Nb3VMn4 in P4/mmm
functional: r2SCAN meta-GGA
absorption cross section per unit volume of a small sphere in water from 400 to 700 nm: 8.9 μm²/μm³
absorption cross section per unit volume of a small sphere in water from 700 to 1350 nm: 3.5 μm²/μm³

LaMg₃Co in P2₁/m
functional: r2SCAN meta-GGA
C46: 8.2 GPa

NiIr₄CuGa₂ in P4/mmm
functional: r2SCAN meta-GGA
average volume per atom: 13.3 Å^3/atom

Nb₂CrFe in P4/mmm
functional: r2SCAN meta-GGA
Re εr at 633 nm wavelength: 4.7
imaginary part of the dielectric function at 633 nm: 30